When Ti4AuAg in P4/mmm is calculated with r2SCAN, the DOS within ~0.4 eV of EF is 0.681 states/eV per atom.

When a neutral vacancy on the N sublattice (V_N) (next to 5 Al and 1 Ti) in TiAl3N4 in I4/mmm (40-atom supercell) is calculated with PBEsol, the DOS within ~0.4 eV of EF is 0.268 states/eV per atom.

When substitutional In on the Pd site (In_Pd) in Hf3Pd3Zn2 in P6_3/mcm (site fraction 1/12) is calculated with PBEsol, the DOS within ~0.4 eV of EF is 0.578 states/eV per atom.

We ran r2SCAN on TaNb2Si2Ge4 in P1 and found that its DOS within ~0.4 eV of EF is 0.305 states/eV per atom, its VRH shear modulus G is 128.3 GPa, its Hill Young's modulus EH is 306.4 GPa, its ΔE_mix vs. C222 TaNb2Ge6 and C222 TaNb2Si6 is 18.41 meV atom⁻¹, its polycrystalline Poisson's ratio ν (Hill average) is 0.195 and its longitudinal sound speed in the polycrystalline material is 6.325 km s⁻¹.